DFT results

1. Cs3Li2Br5 (Imm2), neutral V(Br) defect (3-fold site), 30-atom cell, chemical potentials of the pure elements: HSE (remark: doubtful: it includes the strain energy of another functional's geometry) defect formation energy 4.28 eV
2. Sc2IrBiO8 (Cmmm), neutral F(i) defect, 24-atom cell, chemical potentials of the pure elements: r2SCAN+D3(BJ) (remark: not the ground state; doubtful: it includes the strain energy of another functional's geometry) defect formation energy -0.52 eV